First-principles data

Q: What does SevenNet-l3i5 (machine-learned potential) give for Pt₂Rh [P3̄m1]?
A: The mean atomic volume is 15.4 A^3/atom.

Q: What does r2SCAN+rVV10 give for Ge3Sn [P3m1]?
A: The mean atomic volume is 25.6 A^3/atom.

Q: What does DFT (LDA) give for O₁₀Ta₃V [Pm] (external pressure of 6 GPa)?
A: The mean atomic volume is 12.2 A^3/atom.

Q: What does DFT-PBEsol give for Co₅MnNi₄ [P3m1] (under uniaxial strain of -3% in the [11̄00] direction)?
A: The mean atomic volume is 10.2 A^3/atom.

Task: estimate the rev-vdW-DF2 result for Pt₂TaTe₆ [C2/m] (external pressure of 3 GPa).
Answer: mean atomic volume 25.2 A^3/atom

Task: estimate the PET-MAD-S 1.6 (machine-learned potential) result for Cd₂O₆SnTi [R3].
Answer: mean atomic volume 12.4 A^3/atom

Q: What does PET-OMat-S (machine-learned potential) give for ordered Sr₀.₅Ca₀.₅GaHF₄ [I4/mmm] (biaxial ε∥ = +2%, (100) plane)?
A: The mean atomic volume is 14.2 A^3/atom.

Task: estimate the DFT (r2SCAN) result for PbS₂Ta [P6₃/mmc].
Answer: mean atomic volume 21.9 A^3/atom